{"compound": "amorphous In-Zn oxide (In:Zn = 1:2)", "system": "Zn atom (bonded to 4 O; 3.79 Å from the defect) at an O vacancy holding two H (charge +2; as one H on metal and a hydroxyl; the missing O was bonded to 2 In and 2 Zn; nearest metals In at 2.1 Å, Zn at 2.1 Å, Zn at 2.4 Å, In at 2.8 Å and Zn at 3.0 Å)", "method": "DFT-r2SCAN", "remark": "such values missed their lab check; a learned potential made the glass; the sign means little, as η is near 1", "zinc-67 quadrupolar coupling C_Q [MHz]": -16.1, "asymmetry η_Q of the quadrupole coupling tensor": 0.93}
{"compound": "amorphous ternary oxide containing indium and zinc in a mole ratio of 1 to 3", "system": "Zn atom (bonded to 4 O at 1.98 to 2.04 Å), no defects, quench #6", "method": "LAK on r2SCAN geometries", "remark": "such values missed their lab check; a learned potential made the glass", "zinc-67 quadrupolar coupling C_Q [MHz]": 18.0}
{"compound": "amorphous Ga-Zn oxide (Ga:Zn = 1:1)", "system": "Zn atom (bonded to 4 O at 1.90 to 2.01 Å), defect-free, quenched sample 7", "method": "r2SCAN with semicore states", "remark": "such values missed their lab check; a learned potential made the glass", "zinc-67 quadrupolar coupling C_Q [MHz]": 21.7}
{"compound": "amorphous In-Ga-Zn oxide (In:Ga:Zn = 5:1:6)", "system": "Zn atom (bonded to 4 O at 1.90 to 2.07 Å) (the higher in coupling of 2 such), defect-free, quenched sample 5", "method": "r2SCAN with semicore states", "remark": "such values missed their lab check; a learned potential made the glass; the sign means little, as η is near 1", "zinc-67 quadrupolar coupling C_Q [MHz]": 21.9}
{"compound": "amorphous ternary oxide containing gallium and zinc in a mole ratio of 1 to 2", "system": "Zn atom (bonded to 4 O; 3.14 Å from the defect) at an O vacancy (charge 0; the missing O was bonded to 4 Zn; nearest metals Zn at 1.4 Å, Zn at 1.4 Å, Zn at 1.7 Å, Zn at 3.1 Å and Zn at 3.4 Å)", "method": "DFT-r2SCAN", "remark": "such values missed their lab check; a learned potential made the glass", "zinc-67 quadrupolar coupling C_Q [MHz]": 32.5, "asymmetry η_Q of the quadrupole coupling tensor": 0.79}
{"compound": "amorphous ternary oxide containing indium and zinc in a mole ratio of 1 to 5", "system": "Zn atom (neighbours O at 1.94, 1.95 and 1.99 Å; H at 1.63 Å; nearest metal Zn at 3.00 Å; 1.64 Å from the defect) at an O vacancy holding two H (charge 0; as two H on metals; the missing O was bonded to 4 Zn; nearest metals Zn at 1.9 Å, Zn at 1.9 Å, Zn at 2.3 Å, Zn at 2.4 Å and Zn at 3.1 Å)", "method": "DFT-r2SCAN", "remark": "such values missed their lab check; a learned potential made the glass", "zinc-67 quadrupolar coupling C_Q [MHz]": 16.2, "asymmetry η_Q of the quadrupole coupling tensor": 0.16}
{"compound": "amorphous In-Ga-Zn oxide (In:Ga:Zn = 1:3:6)", "system": "Zn atom (bonded to 4 O; 2.96 Å from the defect) at interstitial H (charge -1; as a hydroxyl; nearest metals Ga at 2.3 Å, Zn at 2.3 Å, Zn at 2.6 Å, Zn at 2.7 Å and Zn at 2.8 Å)", "method": "LAK on r2SCAN geometries", "remark": "such values missed their lab check; a learned potential made the glass; metals trap two of the electrons, and in HSE06 such forms are almost never as stable as charge +1; the sign means little, as η is near 1", "zinc-67 quadrupolar coupling C_Q [MHz]": -14.9}
{"compound": "amorphous ternary oxide containing gallium and zinc in a mole ratio of 1 to 5", "system": "Zn atom (bonded to 4 O; 2.39 Å from the defect) at interstitial H (charge +1; as a hydroxyl; nearest metals Zn at 2.4 Å, Zn at 2.5 Å, Zn at 2.6 Å, Zn at 2.6 Å and Ga at 2.8 Å)", "method": "HSE06 on r2SCAN geometries", "remark": "such values missed their lab check; a learned potential made the glass; the sign means little, as η is near 1", "zinc-67 quadrupolar coupling C_Q [MHz]": -15.5}